Simulation summary

According to HSE06 on r2SCAN geometries, N replacing Si at the C-core Frank partial of vacancy type in SiC (P6$_{3}$mc) (4H polytype, Burgers vector 1/4[0001], line along ⟨11-20⟩, fault plane (0001), lowest core structure found, one defect per 12.3 Å of line) (remark: the same calculation in r2SCAN missed its lab check in Si; the clean core has a lower form, which was corrected for) has a defect–dislocation interaction energy, attraction counted as positive, Fermi energy 0.74 eV above the valence band edge of 3.81 eV and a defect–dislocation interaction energy, attraction counted as positive, Fermi energy 2.27 eV above the valence band edge of 3.89 eV.
According to r²SCAN, Co interstitial at the perfect 60° dislocation in Si (Fd-3m) (Burgers vector 1/2⟨110⟩, line along ⟨110⟩, glide plane (111), core structure: glide set, with a 5/7 ring and its core atoms paired along the line, one defect per 15.4 Å of line) (remark: this method missed its lab check) has a defect–dislocation interaction energy, attraction counted as positive, Fermi energy 0.21 eV above the valence band edge of 0.38 eV and a defect–dislocation interaction energy, attraction counted as positive, Fermi energy 0.34 eV above the valence band edge of 0.51 eV.
At the HSE06 on r2SCAN geometries level, Na_Zn at the Zn core of the 30° Shockley partial dislocation in ZnTe (F-43m) (Burgers vector 1/6⟨112⟩, line along ⟨110⟩, glide plane (111), core structure: glide set, unreconstructed, one defect per 17.3 Å of line) (remark: the same calculation in r2SCAN missed its lab check in Si; includes the potential of a charged line, which depends on the cell) shows a defect–dislocation interaction energy, attraction counted as positive, Fermi energy 0.5 eV above the valence band edge of 0.95 eV and a defect–dislocation interaction energy, attraction counted as positive, Fermi energy 1.39 eV above the valence band edge of 0.95 eV.
According to HSE06 on r2SCAN geometries, interstitial Cu at the P core of the Lomer edge dislocation in GaP (F-43m) (Burgers vector 1/2⟨110⟩, line along ⟨110⟩, glide plane (001), core structure: 5/7 ring, one defect per 15.4 Å of line) (remark: the same calculation in r2SCAN missed its lab check in Si; may be much too strong, as the cell's other dislocations add to the shear; includes the potential of a charged line, which depends on the cell; the crystal between the cell's cores is strongly sheared) has a defect–dislocation interaction energy, attraction counted as positive, Fermi energy 0.37 eV above the valence band edge of 0.09 eV and a defect–dislocation interaction energy, attraction counted as positive, Fermi energy 1.59 eV above the valence band edge of 1.36 eV.
At the r²SCAN level, C on In's site at the In core of the 30° Shockley partial in InP (F-43m) (Burgers vector 1/6⟨112⟩, line along ⟨110⟩, glide plane (111), core structure: glide set, with its core atoms paired along the line, one defect per 16.7 Å of line) (remark: this method missed its lab check in Si; includes the potential of a charged line, which depends on the cell) shows a defect–dislocation interaction energy, attraction counted as positive, Fermi energy 0.56 eV above the valence band edge of 1.68 eV and a defect–dislocation interaction energy, attraction counted as positive, Fermi energy 1.01 eV above the valence band edge of 1.50 eV.
At the r²SCAN level, sodium on the zinc site at the undissociated screw dislocation in ZnSe (F-43m) (Burgers vector 1/2⟨110⟩, line along ⟨110⟩, lowest core structure found, one defect per 16.0 Å of line) (remark: this method missed its lab check in Si; the core shifts or is rebuilt, so it depends on the defects' spacing) shows a defect–dislocation binding energy for q = -1, positive for attraction of 0.90 eV.
According to dielectric-dependent r2SCAN hybrid on r2SCAN geometries, Fe on Ga's site at the As core of the Lomer edge dislocation in GaAs (F-43m) (Burgers vector 1/2⟨110⟩, line along ⟨110⟩, glide plane (001), core structure: 5/7 ring, one defect per 16.0 Å of line) (remark: the same calculation in r2SCAN missed its lab check in Si; may be much too strong, as the cell's other dislocations add to the shear; includes the potential of a charged line, which depends on the cell; the crystal between the cell's cores is strongly sheared) has a defect–dislocation binding energy for q = -1, positive for attraction of 0.87 eV.
At the r2SCAN on PBEsol geometries level, Co on Nb's site at the 1/2⟨111⟩ edge dislocation in Nb (Im-3m) (Burgers vector 1/2⟨111⟩, line along ⟨112⟩, glide plane (110), one defect per 8.0 Å of line) (remark: this method missed its lab check in other metals) shows a defect–dislocation binding energy, positive for attraction of 0.56 eV.
According to RPBE on PBEsol geometries, Au-site Ta impurity at the 60° dislocation (b = 1/2⟨110⟩) in Au (Fm-3m) (Burgers vector 1/2⟨110⟩, line along ⟨110⟩, glide plane (111), one defect per 8.7 Å of line) (remark: the same calculation in r2SCAN missed its lab check in other metals; only the best place tried, as it's hardly bound or is repelled) has a defect–dislocation binding energy, positive for attraction of -0.05 eV.
According to r²SCAN, Au_B at the B core of the 30° Shockley partial dislocation in BAs (F-43m) (Burgers vector 1/6⟨112⟩, line along ⟨110⟩, glide plane (111), core structure: glide set, with its core atoms paired along the line, one defect per 13.5 Å of line) (remark: this method missed its lab check in Si) has a defect–dislocation binding energy for q = +1, positive for attraction of 1.98 eV and a defect–dislocation binding energy for q = 0, positive for attraction of 1.99 eV.
According to r2SCAN on PBEsol geometries, Ni on Ta's site at the ⟨100⟩ edge dislocation in Ta (Im-3m) (Burgers vector ⟨100⟩, line along ⟨011⟩, glide plane (011), one defect per 9.3 Å of line) (remark: this method missed its lab check) has a defect–dislocation binding energy, positive for attraction of 1.84 eV.
At the r²SCAN level, Co dopant on the C lattice site at the Shockley partial with 30° between its line and Burgers vector in C (Fd-3m) (Burgers vector 1/6⟨112⟩, line along ⟨110⟩, glide plane (111), core structure: glide set, with its core atoms paired along the line, one defect per 10.1 Å of line) (remark: this method missed its lab check in Si) shows a defect–dislocation binding energy at midgap E$_{F}$, q = -1 at the core and q = 0 in the bulk, positive for attraction of 2.52 eV, a defect–dislocation binding energy for q = +1, positive for attraction of 1.55 eV, a defect–dislocation binding energy for q = 0, positive for attraction of 2.48 eV, a defect–dislocation binding energy for q = -1, positive for attraction of 3.29 eV and a defect–dislocation binding energy for q = -2, positive for attraction of 3.23 eV.
According to HSE06 on r2SCAN geometries, Fe on Al's site at the As core of the 30° Shockley partial in AlAs (F-43m) (Burgers vector 1/6⟨112⟩, line along ⟨110⟩, glide plane (111), core structure: glide set, with its core atoms paired along the line, one defect per 16.1 Å of line) (remark: the same calculation in r2SCAN missed its lab check in Si; includes the potential of a charged line, which depends on the cell) has a defect–dislocation interaction energy, attraction counted as positive, Fermi energy 0.68 eV above the valence band edge of 0.44 eV and a defect–dislocation interaction energy, attraction counted as positive, Fermi energy 1.34 eV above the valence band edge of 0.58 eV.
At the r²SCAN level, Ag_i at the 30° S-core Shockley partial in ZnS (F-43m) (Burgers vector 1/6⟨112⟩, line along ⟨110⟩, glide plane (111), core structure: glide set, unreconstructed, one defect per 15.2 Å of line) (remark: this method missed its lab check in Si; includes the potential of a charged line, which depends on the cell) shows a defect–dislocation binding energy for q = +1, positive for attraction of 2.16 eV.
At the RPBE on PBEsol geometries level, osmium replacing tungsten at the 71-degree mixed (1/2)⟨111⟩ dislocation in W (Im-3m) (Burgers vector 1/2⟨111⟩, line along ⟨111⟩, glide plane (110), one defect per 8.2 Å of line) (remark: the same calculation in r2SCAN missed its lab check) shows a defect–dislocation binding energy, positive for attraction of 0.95 eV.
At the r²SCAN level, aluminum on the germanium site at the undissociated screw dislocation in Ge (Fd-3m) (Burgers vector 1/2⟨110⟩, line along ⟨110⟩, core structure: glide set, reconstructed with a double period, one defect per 16.1 Å of line) (remark: this method missed its lab check in Si) shows a defect–dislocation interaction energy, attraction counted as positive, Fermi energy 0.05 eV above the valence band edge of 0.21 eV and a defect–dislocation interaction energy, attraction counted as positive, Fermi energy 0.15 eV above the valence band edge of 0.21 eV.
According to r²SCAN, Zn_i at the 30° Ga-core Shockley partial in GaSb (F-43m) (Burgers vector 1/6⟨112⟩, line along ⟨110⟩, glide plane (111), core structure: glide set, with its core atoms paired along the line, one defect per 17.3 Å of line) (remark: this method missed its lab check in Si) has a defect–dislocation binding energy for q = 0, positive for attraction of 0.76 eV.
According to r²SCAN, Zn_i at the 30° P-core Shockley partial in AlP (F-43m) (Burgers vector 1/6⟨112⟩, line along ⟨110⟩, glide plane (111), core structure: glide set, with its core atoms paired along the line, one defect per 15.5 Å of line) (remark: this method missed its lab check in Si) has a defect–dislocation binding energy for q = 0, positive for attraction of 3.11 eV.
According to RPBE on PBEsol geometries, yttrium replacing molybdenum at the 71-degree mixed (1/2)⟨111⟩ dislocation in Mo (Im-3m) (Burgers vector 1/2⟨111⟩, line along ⟨111⟩, glide plane (110), one defect per 8.1 Å of line) (remark: the same calculation in r2SCAN missed its lab check in other metals; a better site may be missing) has a defect–dislocation binding energy, positive for attraction of 1.48 eV.
At the HSE06 on r2SCAN geometries level, interstitial N atom at a perfect basal ⟨a⟩ screw dislocation in GaN (P6$_{3}$mc) (Burgers vector 1/3⟨11-20⟩, line along ⟨11-20⟩, core structure: shuffle set, in the middle of a six-membered ring, one defect per 12.7 Å of line) (remark: the same calculation in r2SCAN missed its lab check in Si) shows a defect–dislocation binding energy at midgap E$_{F}$, q = 0 at the core and q = +1 in the bulk, positive for attraction of 2.56 eV, a defect–dislocation binding energy for q = +1, positive for attraction of 2.11 eV, a defect–dislocation binding energy for q = 0, positive for attraction of 2.95 eV and a defect–dislocation binding energy for q = -1, positive for attraction of 3.74 eV.
According to HSE06 on r2SCAN geometries, substitutional Ge on the Al site at a pure-edge threading dislocation (b = a) in AlN (P6$_{3}$mc) (Burgers vector 1/3⟨11-20⟩, line along [0001], glide plane (1-100), core structure: 4 ring, one defect per 10.0 Å of line) (remark: the same calculation in r2SCAN missed its lab check in Si; the clean core has a lower form, which was corrected for; the core shifts or is rebuilt, so it depends on the defects' spacing) has a defect–dislocation binding energy at midgap E$_{F}$, q = -1 at the core and q = +1 in the bulk, positive for attraction of 0.77 eV, a defect–dislocation binding energy for q = +1, positive for attraction of 0.29 eV and a defect–dislocation binding energy for q = -1, positive for attraction of 4.70 eV.
According to HSE06 on r2SCAN geometries, Cd substituting for Al at the Sb core of a 90° Shockley partial in AlSb (F-43m) (Burgers vector 1/6⟨112⟩, line along ⟨110⟩, glide plane (111), core structure: glide set, with the double-period reconstruction, one defect per 17.5 Å of line) (remark: the same calculation in r2SCAN missed its lab check in Si; includes the potential of a charged line, which depends on the cell) has a defect–dislocation interaction energy, attraction counted as positive, Fermi energy 0.31 eV above the valence band edge of 0.65 eV and a defect–dislocation interaction energy, attraction counted as positive, Fermi energy 1.01 eV above the valence band edge of 0.65 eV.